Q: What does r2SCAN with a full core hole give for an O atom (neighbours In at 2.11 Å (which has 6 O), In at 2.13 Å (6 O), In at 2.20 Å (5 O), In at 2.35 Å (6 O); 2.3 Å from the defect) at an O vacancy (charge +2; the missing O was bonded to 4 In; nearest metals In at 2.1 Å, In at 2.3 Å, In at 2.6 Å, In at 2.7 Å and In at 3.3 Å) in In2O3 in the amorphous phase (spectral broadening 1 eV, measured ZnO peak used as the energy calibration standard) (remark: such values missed their lab check; a learned potential made the glass)?
A: The photon energy at which the O K-edge absorption cross section first reaches 0.25 Mb is 531.51 eV, the center of mass of the O K-edge XAS spectrum between 528 and 548 eV is 538.42 eV, the X-ray absorption peak energy Ep (O K edge, 1st of 4 peaks) is 533.6 eV, the position of the 2nd of 4 oxygen K-edge absorption peaks is 538.0 eV, the O K-edge photoabsorption peak location (no. 3 of 4) is 540.1 eV and the oxygen K-edge absorption peak energy (4th of 4 peaks) is 543.5 eV.

Task: estimate the LAK with a full core hole on r2SCAN geometries result for an O atom (neighbours Ga at 1.84 Å (which has 4 O), Ga at 1.91 Å (5 O), Ga at 1.98 Å (5 O)) in a-Ga-Zn-O (cation ratio Ga:Zn = 5:1) (pristine, quenched model 5, 1 eV broadening, energies calibrated against the measured ZnO peak) (remark: such values missed their lab check; a learned potential made the glass).
Answer: photon energy at which the O K-edge absorption cross section first reaches 0.25 Mb 532.77 eV, center of mass of the O K-edge XAS spectrum between 528 and 548 eV 538.98 eV, X-ray absorption peak energy Ep (O K edge, 1st of 3 peaks) 534.5 eV, position of the 2nd of 3 oxygen K-edge absorption peaks 539.1 eV and O K-edge photoabsorption peak location (no. 3 of 3) 545.1 eV

Task: estimate the r2SCAN with a full core hole result for an O atom (neighbours Zn at 1.96 Å (which has 4 O), In at 2.15 Å (5 O), In at 2.27 Å (6 O), In at 2.33 Å (6 O); 2.14 Å from the defect) at an O vacancy (charge +2; the missing O was bonded to 2 In and 2 Zn; nearest metals Zn at 2.2 Å, In at 2.3 Å, In at 2.5 Å, Zn at 2.5 Å and In at 3.4 Å) in amorphous multicomponent oxide with In, Ga and Zn cations in a mole ratio of 10:1:1 (spectral broadening 1 eV, measured ZnO peak used as the energy calibration standard) (remark: such values missed their lab check; a learned potential made the glass).
Answer: photon energy at which the O K-edge absorption cross section first reaches 0.25 Mb 531.17 eV, center of mass of the O K-edge XAS spectrum between 528 and 548 eV 538.15 eV, X-ray absorption peak energy Ep (O K edge, 1st of 4 peaks) 532.9 eV, position of the 2nd of 4 oxygen K-edge absorption peaks 534.8 eV, O K-edge photoabsorption peak location (no. 3 of 4) 536.9 eV and oxygen K-edge absorption peak energy (4th of 4 peaks) 538.6 eV

Task: estimate the r2SCAN with a full core hole result for an O atom (neighbours Ga at 1.83 Å (which has 4 O), Ga at 1.86 Å (4 O), In at 2.15 Å (6 O)) in a-In-Ga-O (cation ratio In:Ga = 1:5) (pristine, quenched model 6, 1 eV broadening, energies calibrated against the measured ZnO peak) (remark: such values missed their lab check; a learned potential made the glass).
Answer: photon energy at which the O K-edge absorption cross section first reaches 0.25 Mb 532.79 eV, center of mass of the O K-edge XAS spectrum between 528 and 548 eV 538.78 eV, X-ray absorption peak energy Ep (O K edge, 1st of 3 peaks) 534.7 eV, position of the 2nd of 3 oxygen K-edge absorption peaks 537.1 eV and O K-edge photoabsorption peak location (no. 3 of 3) 540.7 eV

Task: estimate the r2SCAN with a full core hole result for an O atom (neighbours Ga at 1.88 Å (which has 4 O), Zn at 1.94 Å (4 O), In at 2.33 Å (5 O); 1.53 Å from the defect) at an O vacancy (charge +2; the missing O was bonded to 2 In, 1 Ga and 1 Zn; nearest metals Ga at 1.7 Å, Zn at 2.1 Å, In at 2.4 Å, In at 2.5 Å and In at 3.5 Å) in amorphous multicomponent oxide with In, Ga and Zn cations in a mole ratio of 2:3:1 (spectral broadening 1 eV, measured ZnO peak used as the energy calibration standard) (remark: such values missed their lab check; a learned potential made the glass; includes a lasting rearrangement of the glass).
Answer: photon energy at which the O K-edge absorption cross section first reaches 0.25 Mb 531.69 eV, center of mass of the O K-edge XAS spectrum between 528 and 548 eV 537.90 eV and O K-edge absorption peak energy (single peak) 534.4 eV

Q: What does r2SCAN with half a core hole give for an O atom (neighbours Ga at 1.83 Å (which has 4 O), Ga at 1.91 Å (4 O), Zn at 1.93 Å (4 O)) in a-Ga-Zn-O (cation ratio Ga:Zn = 2:1) (pristine, quenched model 2, 1 eV broadening, energies calibrated against the measured ZnO peak) (remark: such values missed their lab check; a learned potential made the glass)?
A: The photon energy at which the O K-edge absorption cross section first reaches 0.25 Mb is 532.71 eV, the center of mass of the O K-edge XAS spectrum between 528 and 548 eV is 539.00 eV, the X-ray absorption peak energy Ep (O K edge, 1st of 2 peaks) is 535.7 eV and the position of the 2nd of 2 oxygen K-edge absorption peaks is 540.5 eV.

Task: estimate the r2SCAN with half a core hole result for an O atom (neighbours Ga at 1.87 Å (which has 4 O), In at 2.09 Å (6 O), In at 2.22 Å (6 O)) in InGaZnO4 in the amorphous phase (pristine, quenched model 8, 1 eV broadening, energies calibrated against the measured ZnO peak) (remark: such values missed their lab check; a learned potential made the glass).
Answer: photon energy at which the O K-edge absorption cross section first reaches 0.25 Mb 531.34 eV, center of mass of the O K-edge XAS spectrum between 528 and 548 eV 538.79 eV, X-ray absorption peak energy Ep (O K edge, 1st of 2 peaks) 533.3 eV and position of the 2nd of 2 oxygen K-edge absorption peaks 537.5 eV

Task: estimate the r2SCAN with a full core hole result for an O atom (neighbours In at 2.12 Å (which has 6 O), In at 2.18 Å (6 O), Zn at 2.20 Å (5 O), In at 2.28 Å (5 O)) in a-In-Zn-O (cation ratio In:Zn = 1:2) (pristine, quenched model 6, 1 eV broadening, energies calibrated against the measured ZnO peak) (remark: such values missed their lab check; a learned potential made the glass).
Answer: photon energy at which the O K-edge absorption cross section first reaches 0.25 Mb 531.22 eV, center of mass of the O K-edge XAS spectrum between 528 and 548 eV 538.39 eV, X-ray absorption peak energy Ep (O K edge, 1st of 4 peaks) 532.7 eV, position of the 2nd of 4 oxygen K-edge absorption peaks 536.0 eV, O K-edge photoabsorption peak location (no. 3 of 4) 540.6 eV and oxygen K-edge absorption peak energy (4th of 4 peaks) 545.9 eV